First-principles data

non-crystalline In–Ga–Zn oxide with [In]:[Ga]:[Zn] = 1:2:1, O atom (bonded to 2 Ga and 1 Zn at 1.84 to 1.98 Å), sample 3, generated by quenching, no defect introduced by LAK on r2SCAN geometries (remark: such values missed their lab check; a learned potential made the glass) => quadrupole coupling C_Q of ¹⁷O 4.78 MHz
polar orthorhombic ZrO₂ (space group 29) with cation-site Ca at 3.12% and compensating O vacancies on 1.56% of the O sublattice, (111) layer under equibiaxial strain of +3%, one Zr₃₁CaO₆₃ special quasi-random cell, domain-wall-free switching through Pbcm with oxygen displaced across the cation layers by r2SCAN+rVV10 => volume per cation site (at the transition state) 34.70 Å³, calculated band gap (at the transition state) 3.89 eV
pyrite-type silicon diphosphide by optB88-vdW//rev-vdW-DF2 (remark: not checked against measurements) => harmonic enthalpy of formation at 298 K (from solid Si and black phosphorus) -0.104 eV/atom
amorphous-Al₂O₃/SnO(001) stack, Sn atom (bonded to 4 O at 2.21 to 2.29 Å; 1.7 Å into the SnO from the interface) in a stack by HSE06 on HSE06+D3(BJ) geometries (remark: one small model of the interface) => intrinsic-atomic-orbital (IAO) charge of Sn (ground state) 0.93 e